{"compound": "Ba2MgCl4I2", "space_group": "I4/mmm", "system": "at 1 GPa", "method": "DFT (PBEsol)", "volume [Å³ per atom]": 34.7}